hcp cobalt / RPA@PBEsol (remark: doubtful: it includes the strain energy of another functional's geometry) / energy relative to the Pm-3n structure -95.37 meV/atom
hcp tantalum / RPA@r2SCAN / energy relative to the Pm-3n structure 246.6 meV/atom